compound, space group, system, method, result
GeSc2Se2Te2, Imm2, -1% uniaxial strain along [001], CHGNet 0.3.0 (machine-learned potential), volume 26.8 A^3/atom
TaW7N8, Fmm2, on the lattice of TaNb7N8, PBEsol, mean density of states in a window of roughly ±0.4 eV centred on E_F 0.502 states/eV per atom